DFT-HSE06 gives Ag2 Ge1 Se4 Zn1 (space group #121) a magnetic moment per atom of 0.00 μ_B/atom.
r2SCAN+rVV10 predicts that Ag1 K1 Li1 S2 Sb1 Se2 (space group #5) has a magnetic moment per atom of 0.00 μ_B/atom.
DFT-r2SCAN predicts that Ga1 H1 Se2 (space group #9) has a magnetic moment per atom of 0.00 μ_B/atom.
DFT-r2SCAN predicts that Ba1 Cu2 S4 Sn1 (space group #20) has a magnetic moment per atom of 0.00 μ_B/atom.
DFT-r2SCAN gives PdBi2 (space group I4/mmm) a magnetic moment per atom of 0.00 μ_B/atom.
DFT-r2SCAN gives ScHf8N11 (space group Cm) a magnetic moment per atom of 0.00 μ_B/atom.
DFT-r2SCAN predicts that Fe5 Ge2 Ti3 (space group #166) has a magnetic moment per atom of 0.00 μ_B/atom.
DFT-r2SCAN predicts that Ba1 Hf1 In1 La1 O6 (space group #7) has a magnetic moment per atom of 0.00 μ_B/atom.
DFT-r2SCAN gives Cu1 K1 Ni2 O6 (space group #63) (remark: the magnetic order is undecided) a magnetic moment per atom of 0.20 μ_B/atom.
DFT-r2SCAN gives O5 P1 Ta1 (space group #33) a magnetic moment per atom of 0.00 μ_B/atom.
DFT-r2SCAN gives Al1 C4 Ru12 Zr3 (space group #65) a magnetic moment per atom of 0.00 μ_B/atom.
r2SCAN+rVV10 gives Ca2 Cl2 F1 I2 Li1 (space group #2) a magnetic moment per atom of 0.00 μ_B/atom.
DFT-r2SCAN gives Al6C3N2 (space group R-3m) a magnetic moment per atom of 0.00 μ_B/atom.
DFT-PBEsol predicts that Al2 S2 Se2 Sn1 (space group #15) has a magnetic moment per atom of 0.00 μ_B/atom.
DFT-r2SCAN gives Ir1 Ni1 Sn3 (space group #62) a magnetic moment per atom of 0.00 μ_B/atom.
DFT-HSE06 gives pseudobrookite-type Sc2TiO5 a magnetic moment per atom of 0.00 μ_B/atom.